DFT results

TiCoAl2 (space group Fm-3m) | MACE-MPA-0 (machine-learned potential) | average volume per atom 14 A^3/atom
MoPt2-type WPt2 | vdW-DF-cx | DOS within ~0.2 eV of EF 0.558 states/eV per atom | mean Fermi velocity ⟨vF⟩ 5.617 10⁵ m/s